a-InGaZnO₄ model prepared by cooling at 270 K/ps, Ga atom (bonded to 4 O; to 5 O without the defect; 2.34 Å from the defect) at an O vacancy (charge 0; the missing O was bonded to 1 In, 2 Ga and 1 Zn; nearest metals In at 1.2 Å, Ga at 1.7 Å, Ga at 2.3 Å, Zn at 2.6 Å and In at 3.6 Å) by LAK on r²SCAN geometries (remark: such values missed their lab check; a learned potential made the glass) → gallium-71 quadrupolar coupling C_Q 22.3 MHz